First-principles data

compound  space group  method  energy above the convex hull [meV per atom]  cohesive energy [eV per atom]  density [g/cm^3]  formation energy with SOC [eV per atom]
Ba2RhTaO6  P63/mmc  r2SCAN  0.0  6.20  7.90  -2.753